Calculations on the (111) coherent twin boundary in InP [F-43m] (rotation-type twin, biaxially compressed by 2% in the fault plane) with LDA on r²SCAN geometries yield an electron potential-energy step across the fault, towards the cation face of 0.000 eV.
With LDA on r²SCAN geometries, we obtain for the (111) coherent twin boundary in GaAs [F-43m] (rotation twin, 2% biaxial tensile strain in the plane) an electron potential-energy step across the fault, towards the cation face of 0.003 eV.